Calculated properties

At the r²SCAN+rVV10//rev-vdW-DF2 level, the reaction Al(iPr-amd)(CH3)* → Al(CH3)* + iPr-amd* on Al/Cu-terminated η2-CuAl(001) (axes b < c < a) (iPr-amd: N,N'-diisopropylacetamidinate) (remark: this method puts whole depositions too far uphill) shows an energy of reaction with all species adsorbed separately of 0.54 eV.
According to PBEsol + dilute-defect thermodynamics, one excess Sc atom in AlSc in Pm-3m (kick-out configuration on an Al site) (remark: not checked against measurements; may not be converged with the cell's size; may depend on the cell's size; it's magnetic in only some functionals) has an effective defect formation energy in the stoichiometric compound at low temperature of 4.20 eV.
According to binary-encounter-Bethe (BEB) theory on G0W0 levels//ωB97X-D3(BJ), gaseous SnO2 (name: tin dioxide) (remark: not checked against measurements) has a total electron-impact ionization cross section Q_ion(100 eV) of 7.07 Å², a total electron-impact ionization cross section Q_ion(200 eV) of 5.77 Å², a total electron-impact ionization cross section Q_ion(500 eV) of 3.47 Å² and a total electron-impact ionization cross section Q_ion(1000 eV) of 2.13 Å².
At the DFT-PBEsol level, a single W atom adsorbed on Ru(0001) with 1/4 of the top-layer Ru atoms replaced by W (remark: the same calculation in r2SCAN+rVV10 missed its lab check on metal adatoms; the added element's arrangement is assumed) shows a ΔE_ads from the free atom (negative = exothermic) of -7.835 eV.
According to PBEsol on HSE06 geometries, a Ga–Hf defect pair (GaAl–HfAl) in wurtzite AlN (charge 0, spin 1/2, about C1 symmetry, nucleus: Al with 4 N at 1.87 to 1.90 Å, 5.33 Å from the atom with the most spin) (remark: the isotropic part lacks core polarization) has an isotropic ²⁷Al HFCC of 32.4 MHz and a ²⁷Al anisotropic hyperfine constant b (A∥ = a + 2b) of 1.01 MHz.
At the r²SCAN with half a core hole level, an O atom (neighbours Ga at 1.85 Å (which has 4 O), Zn at 1.94 Å (4 O), Zn at 2.09 Å (4 O), Zn at 2.14 Å (2 O); 2.93 Å from the defect) at an O vacancy (charge 0; the missing O was bonded to 1 Ga and 2 Zn; nearest metals Zn at 1.3 Å, Ga at 1.8 Å, Zn at 2.8 Å, Ga at 3.0 Å and Zn at 3.1 Å) in amorphous Ga-Zn oxide (Ga:Zn = 2:1) (remark: such values missed their lab check; a learned potential made the glass; includes a lasting rearrangement of the glass) shows an O K-edge XAS onset shift vs. the same atom in the defect-free structure of -0.26 eV and an O K-edge XAS centroid shift vs. the same atom in the defect-free structure of -0.36 eV.
At the HSE06 on r²SCAN geometries level, orthorhombic Pmc2₁ MgZnO2 with F at 2.6×10²¹ cm⁻³ on 6.25% of O sites (ordered alloy, periodic array of neutral dopants, site beside 2 Mg and 2 Zn, at the undoped r2SCAN lattice, site symmetry m, no spin-orbit coupling) (remark: not checked against measurements; another form is close in energy, and other methods may prefer it) shows a Fermi level position above the CBM (pristine host, same electron density, compensating jellium) of 1.692 eV.
At the DFT-PBEsol level, the Zr_Cu substitutional defect at the (112) symmetric [1-10]-tilt grain boundary in θ-CuAl2 (1 solute atom per 0.83 nm²) (remark: not checked against measurements; may depend strongly on the coverage; the fracture surfaces are metastable) shows a ΔW_sep per solute atom (Rice-Wang), solute at the most stable site of either fracture surface, negative for embrittlement of -0.27 eV.
At the DFT-r2SCAN level, an N vacancy with added H near the interface of Si3N4 on the polar faces of Al0.25Ga0.75N (1.4 Å into the amorphous Si3N4 from interface 2, the N face, (000-1), of Al0.25Ga0.75N against Si3N4) (remark: one site in one model; not checked against measurements) shows an energy required to remove the H atom to a free neutral atom at fixed defect charge +1 of 0.97 eV, an energy required to remove the H atom to a free neutral atom at fixed defect charge 0 of 3.64 eV and a binding energy relative to an isolated H atom with the Fermi level at the conduction band minimum of Al0.25Ga0.75N (positive = bound) of 2.59 eV.
At the r²SCAN+rVV10 level, the band of the bend of OH bonded to Hf and Si (one mode per cell) at the reacting site before the step O-HfI3* + NH3 → O-HfI2(NH2)* + HI (earlier: HfI4 binds at O-H and loses I as HI) on low-cristobalite SiO2(101) (single-silanol coverage: 4.9 nm⁻²) (1.6 nm² supercell) (remark: such values missed their lab check in r2SCAN+rVV10) shows a vibrational frequency in the harmonic approximation of 1148 1/cm and an ω_harm (D in place of H) of 872 1/cm.
At the r²SCAN on HSE06 geometries level, an interstitial Cu atom (Cu_{i}) in c-Si (charge 0, spin 1/2, about Td symmetry, nucleus: Si with 4 Si at 2.35 to 2.36 Å, 9.73 Å from the atom with the most spin, mean of 12 alike) (remark: probably depends on the cell's size; the isotropic part lacks core polarization) shows an isotropic part of the ²⁹Si hyperfine tensor of -3.59 MHz and a ²⁹Si anisotropic hyperfine parameter b (with A∥ = a + 2b) of -0.32 MHz.
According to rev-vdW-DF2, the band of the bend of CH bonded to two C and Ru (the 5th highest in wavenumber of 6 such; 2 modes per cell) at the reacting site after the step RuCp2 → Ru(C5H5)* + C5H5* on adsorbate-free Rh(111) (1.0 nm² supercell) (remark: such values missed their lab check in r2SCAN+rVV10; the product may have lower forms) has an intensity-weighted mean harmonic frequency of 855 1/cm.
At the DFT-HSE06 level, an O vacancy with added Cl near the SiO2/Si3N4 interface (0.2 Å from interface 1 on the amorphous Si3N4 side) (remark: one site in one model; shallow levels aren't counted; the defect moves or rebonds away from this site) shows a stable charge state at the a-Si3N4 VBM of 1 e and a stable charge q with the Fermi energy at the amorphous Si3N4 conduction-band edge of -1 e.
According to HSE06 on r²SCAN geometries, an O atom (bonded to 4 Zn; 3.64 Å from the defect) at an O vacancy holding two H (charge +2; as one H on metal and a hydroxyl; the missing O was bonded to 2 Ga and 1 Zn; nearest metals Ga at 1.8 Å, Ga at 1.9 Å, Zn at 2.6 Å, Zn at 3.2 Å and Ga at 3.4 Å) in non-crystalline In–Ga–Zn oxide with [In]:[Ga]:[Zn] = 1:3:6 (remark: such values missed their lab check; a learned potential made the glass) has an electric quadrupole coupling constant C_Q of the O-17 nucleus of 2.04 MHz.
At the harmonic transition-state theory on optB88-vdW//rev-vdW-DF2 level, the dissociation step Ru(CO)4(a) → Ru(CO)3(a) + CO(a) on the Al-terminated RuAl(100) slab with extra Al preadsorbed at an areal density of 14.9 nm⁻² (1.07 nm² surface supercell) (remark: the same calculation in rev-vdW-DF2 missed its lab check on clean surfaces' barriers; the layer is metastable; may be too fast, as any rise to the separated fragments isn't counted) shows a log10 of the forward rate constant in s⁻¹ at 200 °C of 12.2, a log10 of the forward rate constant in s⁻¹ at 300 °C of 12.2, a log10 of the forward rate constant in s⁻¹ at 400 °C of 12.3 and a log10 of the reactive sticking coefficient at 300 °C of 0.0.
According to PBEsol + spin-orbit coupling + Landauer transport, fcc Ir Σ5 (310)[001] symmetric tilt grain boundary with Ag segregant (substitutional at Ir site, 1.07 solute atoms/nm²) (remark: the same calculation in r2SCAN missed its lab check on pure metals' clean boundaries; may not be converged) has an excess specific resistance relative to the clean boundary of -0.017 fΩ m², a resistance-area product of 0.809 fΩ m², an average reflection probability R of 61.2 % and a conductance per area from the Landauer formula of 0.7570 ×10¹⁵ S/m².
At the rev-vdW-DF2 level, gaseous AlC3H8N, the monomer of Al6(C3H7N)6H6 (C3H7N has SMILES CC(C)[N-2]) (from the crystal with space group P-1, 4 formula units per primitive cell) shows a permanent dipole moment of 1.34 D.
At the DFT-HSE06 level, an Al–B defect pair (AlGa–BGa) in hexagonal GaN (charge +1, spin 1/2, about Cs symmetry, nucleus: Ga with 4 N at 1.93 to 2.05 Å, 5.21 Å from the atom with the most spin) (remark: the isotropic part lacks core polarization) shows a ⁶⁹Ga isotropic hyperfine coupling of -7.13 MHz and an axial hyperfine coupling constant b of ⁶⁹Ga (with A∥ = a + 2b) of 1.24 MHz.
At the CCSD(T)//ωB97X-D3(BJ) level, the gas-phase dissociative ionization e⁻ + Mg(EtCp)(NH2) → Mg(EtCp)⁺ + NH2 + 2 e⁻ (remark: not checked against measurements) shows a 0 K thermochemical threshold energy of 10.02 eV.
According to rev-vdW-DF2, Si3H8 adsorbate on the Si-terminated (011) surface of IrSi (axis setting b < a < c) precovered with 7.6 Si atoms per nm² (1.57 nm² surface supercell) has a Bader net charge Q_ads of -0.06 e, an adsorbate-induced work function change of -0.01 eV and a largest harmonic frequency of the adsorbed species of 2143 1/cm.
At the G0W0@ωB97X-D3(BJ)//ωB97X-D3(BJ) level, gaseous InF3(CO) (name: carbonyltrifluoroindium) (remark: not checked against measurements) shows a vertical ionization energy from occupied level 2 (counted from the HOMO, degenerate levels as one) of 14.1 eV, a vertical ionization energy from occupied level 3 (counted from the HOMO, degenerate levels as one) of 14.8 eV, a vertical ionization energy from occupied level 4 (counted from the HOMO, degenerate levels as one) of 15.7 eV, a vertical ionization energy from occupied level 5 (counted from the HOMO, degenerate levels as one) of 17.7 eV, a vertical ionization energy from occupied level 6 (counted from the HOMO, degenerate levels as one) of 18.9 eV and a vertical ionization energy from occupied level 7 (counted from the HOMO, degenerate levels as one) of 21.7 eV.
According to RPBE ΔSCF on r²SCAN+rVV10 geometries, an O atom (in C9H21O3Ti; bonded to C and Ti; accepting an H bond from N; one of 3 alike) of the adsorbed product of the step N-H* + Ti(OiPr)4 → N-Ti(OiPr)3* + iPrOH on (111) surface of TiN with a full NH overlayer where the next nitrogen layer would lie (at a coverage of 1.08/nm²) (remark: its lab check passed, but had no case like this; an idealized termination; the product may have lower forms; the hole is probably overscreened in this small cell) has an O 1s core-level binding energy relative to E_F (calibrated against one experimental peak) of 531.93 eV.
According to RPBE on rescaled r²SCAN geometries, an unsupported (111) film with a thickness of 1.69 nm, made of HfN in Fm-3m (conduction along [1-21] at 300 K, 13 layers of atoms, each face ending in hafnium) (remark: not checked against measurements; functionals differ widely on its moments; another spin state competes) has a ballistic conductance per width G/W at -0.2 eV relative to the Fermi level of 15.5 G₀/nm, a ballistic conductance per width G/W at -0.1 eV relative to the Fermi level of 14.8 G₀/nm, a ballistic conductance per width G/W at +0.1 eV relative to the Fermi level of 14.7 G₀/nm and a ballistic conductance per width G/W at +0.2 eV relative to the Fermi level of 14.9 G₀/nm.
At the DFT-r2SCAN level, vacancy-assisted Au migration in W in Pm-3n (W-site substitutional–vacancy pair, vacancy also on the W site) (remark: this method missed its lab check on differences between solutes) shows an intrinsic diffusion activation energy (equilibrium vacancies) of 6.73 eV and an activation energy for diffusion with a frozen-in vacancy concentration of 2.97 eV.